First-principles data

α-AlF3 (R-3c), Ce on Al's site | r²SCAN (remark: this charge state isn't settled) | shortest Ce–F separation, defect charge +1 2.12 Å | Ce off-site displacement, q = +1 0.00 Å | shortest Ce–F separation, defect charge 0 2.22 Å | Ce off-site displacement, q = 0 0.00 Å